- Ag1 Cu1 In5 Sn1 [P4mm, tetragonal], periodic 1/1 multilayer: BLYP ΔH<sub>f</sub> 0.07 eV per atom